Computed values

| crystal | symmetry | functional | remark | result | experiment |
|---|---|---|---|---|---|
| MoW₂Te₄Se₂ | P3m1, No. 156 | HSE06 | - | calculated smallest direct gap 0.73 eV; calculated E_gap with SO coupling 0.40 eV; calculated direct gap E_g,dir with spin-orbit coupling included 0.40 eV | - |
| C4H5CdClN2O3 | P21/c | r²SCAN+rVV10 | - | calculated smallest direct gap 4.44 eV | - |
| PuEr₃Rb₃S₈ | R3̄m, No. 166 | r²SCAN+rVV10 | 4f levels left out | calculated smallest direct gap 0.96 eV | - |
| C14H20N2O2S | P21 | HSE06 | - | calculated smallest direct gap 5.06 eV; calculated E_gap with SO coupling 5.02 eV | - |
| CrAlGaF₆ | C2, No. 5 | HSE06 | - | calculated smallest direct gap 4.33 eV | - |
| TiNa₂Cs₂Te₄ | C222, No. 21 | HSE06 | - | calculated smallest direct gap 2.12 eV; calculated E_gap with SO coupling 2.03 eV; calculated direct gap E_g,dir with spin-orbit coupling included 2.09 eV | - |
| RuPr₃O₇ | Amm2, No. 38 | HSE06 | 4f levels left out | calculated smallest direct gap 2.60 eV | - |
| NaBiS₂O₈ | P2₁/m, No. 11 | HSE06 | - | calculated smallest direct gap 6.03 eV; calculated E_gap with SO coupling 4.77 eV; calculated direct gap E_g,dir with spin-orbit coupling included 4.77 eV | - |
| C10H12BrNO4 | P-1 | HSE06 | - | calculated smallest direct gap 4.13 eV; calculated E_gap with SO coupling 4.10 eV | - |
| ordered Cs₀.₅Rb₁.₅KAs | P3m1, No. 156 | HSE06 | - | calculated smallest direct gap 0.72 eV; calculated E_gap with SO coupling 0.55 eV | - |
| PdSr₄O₆ | R3̄c, No. 167 | GW (G0W0 from r²SCAN) | - | calculated smallest direct gap 3.71 eV; Z(VBM) 0.74; quasiparticle residue at the bottom of the conduction band 0.76; calculated E_gap with SO coupling 3.71 eV; calculated direct gap E_g,dir with spin-orbit coupling included 3.71 eV | - |
| C₃H₃F₃LiNO₃S | P2₁/c, No. 14 | HSE06 | - | calculated smallest direct gap 8.16 eV; calculated E_gap with SO coupling 8.14 eV | - |
| AgMn6(P3O10)(P2O7)2 | P21/m | r²SCAN+U | - | calculated smallest direct gap 2.89 eV | - |
| AmAl₂S₄ | Cccm, No. 66 | HSE06 | - | calculated smallest direct gap 2.30 eV; calculated E_gap with SO coupling 1.68 eV | - |
| minium (Pb₃O₄) | - | HSE06 | - | calculated smallest direct gap 2.16 eV; calculated E_gap with SO coupling 2.04 eV; calculated direct gap E_g,dir with spin-orbit coupling included 2.08 eV | band gap 2.14 eV (red lead) |
| C14H26CdN2O14S2 | P-1 | HSE06 | - | calculated smallest direct gap 3.61 eV; calculated E_gap with SO coupling 3.39 eV | - |
| C₂₀H₂₀Cl₂MnN₄O₂ | P1̄, No. 2 | HSE06 | - | calculated smallest direct gap 2.76 eV | - |
| NH₆InP₂O₆ | P6₃mc, No. 186 | HSE06 | - | calculated smallest direct gap 6.13 eV; calculated E_gap with SO coupling 6.13 eV | - |
| DyAgSe2 | P212121 | HSE06 | 4f levels left out | calculated smallest direct gap 2.01 eV | - |
| ZrSr₆O₈ | Fm3̄m, No. 225 | HSE06 | - | calculated smallest direct gap 5.32 eV; calculated E_gap with SO coupling 5.29 eV | - |
| Cs2AgScF6 | Fm-3m | HSE06 | - | calculated smallest direct gap 5.96 eV; calculated E_gap with SO coupling 5.65 eV | - |
| double perovskite CoSr₂TeO₆ | - | HSE06 | - | calculated smallest direct gap 3.25 eV; calculated E_gap with SO coupling 3.26 eV | - |
| AgTeS2Br | P21/m | HSE06 | - | calculated smallest direct gap 0.26 eV; calculated E_gap with SO coupling 0.13 eV; calculated direct gap E_g,dir with spin-orbit coupling included 0.26 eV | - |
| Li2ZrI6 | R-3 | HSE06 | - | calculated smallest direct gap 2.63 eV; calculated E_gap with SO coupling 2.19 eV; calculated direct gap E_g,dir with spin-orbit coupling included 2.26 eV | - |
| Li8PuS6 | R-3 | HSE06 | - | calculated smallest direct gap 2.20 eV | - |
| Mo₂WTe₂Se₄ | P3m1, No. 156 | HSE06 | - | calculated smallest direct gap 0.78 eV; calculated E_gap with SO coupling 0.47 eV; calculated direct gap E_g,dir with spin-orbit coupling included 0.47 eV | - |
| Na₆O₅AsI | F4̄3m, No. 216 | HSE06 | - | calculated smallest direct gap 3.69 eV; calculated E_gap with SO coupling 3.61 eV; calculated direct gap E_g,dir with spin-orbit coupling included 3.66 eV | - |
| FeGeB₂O₆ | P1̄, No. 2 | HSE06 | - | calculated smallest direct gap 3.94 eV | - |
| TiN₃Cl₃ | P1̄, No. 2 | HSE06 | - | calculated smallest direct gap 3.62 eV; calculated E_gap with SO coupling 3.55 eV | - |
| In₆MnCl₈ | R3̄, No. 148 | r²SCAN+U+rVV10 | - | calculated smallest direct gap 2.75 eV | - |
| InTlRb₂Cl₄ | P2/m, No. 10 | HSE06 | - | calculated smallest direct gap 3.85 eV; calculated E_gap with SO coupling 3.63 eV; calculated direct gap E_g,dir with spin-orbit coupling included 3.75 eV | - |
| Er₂SrS₄ | Pnma, No. 62 | HSE06 | 4f levels left out | calculated smallest direct gap 2.72 eV | band gap 3.54 eV (orthorhombic) |